{"compound": "BaGeF", "space_group": "R-3m, rhombohedral", "method": "DFT-PBEsol", "DOS within ~0.2 eV of EF [states/eV per atom]": 0.105}